Calculated properties

- TaNb2Mo3 [P2/m]: r2SCAN meta-GGA calculated E$_{g}$ 0.0 eV